DFT results

We ran HSE on β-Zn2P2O7 (C2/m) and found that its ε(0) is 17.7. When Zn2P2O7 (α, C2/c) is measured, the static permittivity is 7.5 (ceramic, microwave frequency).

We ran r²SCAN on Sr4N2IF (R-3m) and found that its ε(0) is 18.1.

When half-Heusler ZrRhSb is calculated with r²SCAN, the ε(0) is 21.7.

When RbScO2 (P63/mmc) is calculated with HSE, the ε(0) is 16.2.

When NaLiWO4 (Cc) is calculated with r²SCAN, the ε(0) is 5.1.

When LiAlSiSe4 (I222) is calculated with r2SCAN+rVV10, the ε(0) is 6.7.

When Sr2ScVO6 (C2/m) is calculated with GGA-PBEsol, the ε(0) is 170.9.

When Ba2LaVO6 (Cmc21) is calculated with r²SCAN, the ε(0) is 12.6.

When LiBF4 (I41/amd) is calculated with r²SCAN, the ε(0) is 17.7.

When Cs2Cd(SeO3)2 (R-3m) is calculated with HSE, the ε(0) is 8.3.

When Na2SiO3 (Cc) is calculated with r2SCAN+rVV10, the ε(0) is 8.7.

We ran r²SCAN on Li2SiF6 (P-31m) and found that its ε(0) is 6.8.